First-principles data

compound & space group & theory & PBEsol band gap excluding f states (at the Hubbard-I valence) [eV] \\
\hline
hexagonal YbCuGe & P6_3/mmc, no. 194 & DFT-PBEsol & 0.0 \\
tetragonal Eu2WO2N2 & I4/mmm, no. 139 & DFT-PBEsol & 0.0 \\